DFT results

At the GGA-PBEsol level, AlCo3Mn2 (#65) (-0.5% [001] uniaxial strain) shows an a-axis length of 3.959 angstrom, a unit-cell edge length b of 11.89 angstrom, a unit cell dimension c of 2.828 angstrom, a volumetric mass density of 7.827 g/cm^3, an average nearest-neighbour interatomic distance of 2.420 angstrom and a smallest first-neighbour distance of aluminum of 2.433 angstrom.
According to r²SCAN, Na2AgBiS4 (P-42c) (P-4 order with 67% unlike pairs) (remark: doubtful: the gap is so narrow that the bands may be inverted) has a hole effective mass mh* harmonically averaged over directions of 2.166 m0.
According to SevenNet-l3i5 (machine-learned potential), BaGeTeO6 (#188) has a modulus of rigidity (Hill average) of 41.71 GPa, a Young's modulus E in the Hill approximation of 108.4 GPa, a C11 of 195.8 GPa, a C12 of 93.68 GPa, a C13 of 42.22 GPa and a C33 of 113.4 GPa.
According to LDA, Co2NiPd (P4/nmm) (on the lattice of Co2PtPd) has a magnetic moment of 1.11 μ_B/atom.
According to WC, Au2Ni (#12) (under 16 GPa) has a magnetic moment of 0.08 μ_B/atom.
According to HSE06, Bi2CaS4 (#97) has a calculated bandgap of 0.95 eV.
According to rev-vdW-DF2, PtVS4 (#10) has a formation energy of -0.65 eV per atom.
According to GW (G0W0 from r²SCAN), PdRuHf2As2 (#122) has a calculated Eg (direct) of 0.716 eV.
At the HSE06 level, ZnInCsSe2 (#67) (remark: doubtful) shows a hole effective mass mh* harmonically averaged over directions of 0.135 m0.
According to MACE-MPA-0+D3(BJ) (machine-learned potential), CdMgCa2Sr2P4 (#8) (-1% [100] uniaxial strain) has an energy difference ΔE with respect to the unstrained lattice of 0.540 meV/atom and an applied uniaxial stress (σ > 0 for tension) of -0.734 GPa.
According to rev-vdW-DF2, S (Cmcm) (at 3 GPa) has a hole effective mass mh* harmonically averaged over directions of 0.389 m0.
According to MACE-MPA-0 (machine-learned potential), Cd2CoV (#123) has a formation energy of 0.40 eV per atom.